{"formula": "Na4La3CeS8 (sodium lanthanum cerium sulfide)", "sg": "R-3m", "xc": "r2SCAN+rVV10", "m_e* in the ab plane [m_0]": 1.2, "m_e* along c [m_0]": 0.97}
{"formula": "CIn4N3Ti8", "sg": "P-3m1", "xc": "r2SCAN", "average Bader charge of Ti [e]": 1.43, "average Bader charge of In [e]": -0.86, "average Bader charge of C [e]": -2.12, "average Bader charge of N [e]": -1.96}
{"formula": "Zr3Fe8Al intermetallic", "sg": "R3m", "xc": "r2SCAN", "Zr 4d projected DOS at the Fermi level (states/eV per Zr atom)": 0.41, "Fe 3d projected DOS at the Fermi level (states/eV per Fe atom)": 0.37, "Al 3p projected DOS at the Fermi level (states/eV per Al atom)": 0.36}
{"formula": "Li3PaSn2Se6", "sg": "C2/m", "xc": "HSE06", "theoretical minimum vertical gap between the valence and conduction bands [eV]": 1.65, "theoretical SOC-corrected band gap [eV]": 1.41, "theoretical smallest same-k valence-to-conduction gap with SOC [eV]": 1.48}
{"formula": "Gd2Sc2Ge2O", "sg": "I4/mmm", "xc": "r2SCAN", "gadolinium 5d occupation number per atom": 2.1, "occupied Gd 5d band centre relative to E_F [eV]": -2.27, "gadolinium 4f occupation number per atom": 7.0, "occupied Gd 4f band centre relative to E_F [eV]": -5.73, "scandium 3d occupation number per atom": 1.7, "occupied Sc 3d band centre relative to E_F [eV]": -3.00}
{"formula": "Ag3ReBr7 (silver rhenium bromide)", "sg": "Cm", "xc": "r2SCAN+rVV10", "total magnetic moment per atom [μB per atom]": 0.00}
{"formula": "Rb2ZnPu3O12", "sg": "P-1", "xc": "r2SCAN+U", "rubidium 4p occupation number per atom": 6.0, "centroid of the occupied Rb 4p PDOS (E_VBM = 0) [eV]": -9.82, "zinc 3d occupation number per atom": 9.9, "centroid of the occupied Zn 3d PDOS (E_VBM = 0) [eV]": -4.95, "plutonium 6d occupation number per atom": 1.6, "centroid of the occupied Pu 6d PDOS (E_VBM = 0) [eV]": -3.71}
{"formula": "YMgIr4 intermetallic", "sg": "F-43m", "xc": "r2SCAN", "elastic stiffness C11 [GPa]": 248, "elastic stiffness C12 [GPa]": 193, "elastic stiffness C44 [GPa]": 92.1}